r2SCAN+U predicts that Ca2HfTiO6 (P21/c) (species: CO2) has an energy released on CO2 uptake of 1.42 eV per molecule and a CO2 mass uptake (step 1) of 10.9 %.